{"formula": "(-201) slab in vacuum with 6 cation layers cleaved from bulk θ-Al2O3 (space group C2/m)", "case": "indices based on a 11.8 × 2.9 × 5.6 Å unit cell, 2×1 supercell, coverage of 4 H2O per 41 Å² on each side", "xc": "one-shot HSE06 on r²SCAN+rVV10 orbitals and geometries", "remark": "not checked against measurements; some molecules are loosely bound and turn easily; sensitive to the arrangement of H; the k-mesh can miss a band edge", "electron affinity E_vac − EC (bulk EC, avg. of both faces) [eV]": 1.23}
{"formula": "m-ZrO2 (-111) slab in vacuum (P21/c, 5 cation layers)", "case": "substitutional NH on O sites, 4 per side per 44 Å² cell", "xc": "one-shot HSE06 on r²SCAN+rVV10 orbitals and geometries", "remark": "not checked against measurements; sensitive to the arrangement of H; the k-mesh can miss a band edge", "mean electron affinity of the two faces [eV]": 0.70}
{"formula": "free-standing rutile (P42/mnm) GeO2(110) slab with 4 cation layers", "case": "2×1 cell, 1 × (3 O replaced by 2 N) on each face per 36 Å² cell", "xc": "one-shot HSE06 on r²SCAN+rVV10 orbitals and geometries", "remark": "not checked against measurements; the k-mesh can miss a band edge", "electron affinity E_vac − EC (bulk EC, avg. of both faces) [eV]": 5.38}
{"formula": "free-standing fluorite-type CeO2 (Fm-3m) nanosheet with (100) faces and 6 cation layers", "case": "O → 2 F substitution, 1 per 29 Å² on each side", "xc": "one-shot HSE06 on r²SCAN+rVV10 orbitals and geometries", "remark": "not checked against measurements; one-shot gaps come out too wide in this compound; the k-mesh can miss a band edge", "mean electron affinity of the two faces [eV]": 4.05, "calculated band gap Eg (counting any surface states) [eV]": 4.44}
{"formula": "free-standing (111) slab of nonpolar orthorhombic (Pbcn) Hf0.5Zr0.5O2 with 2 cation layers", "case": "indexed with a = 4.9 Å, b = 5.7 Å, c = 5.2 Å, alternating Hf/Zr layers, no adsorbates", "xc": "one-shot HSE06 on r²SCAN+rVV10 orbitals and geometries", "remark": "not checked against measurements; it may have no barrier to the lower form; only metastable; the k-mesh can miss a band edge", "χ (from bulk CBM, face with higher E_vac) [eV]": 1.94, "bulk-referenced electron affinity (lower-vacuum-level side) [eV]": 1.72}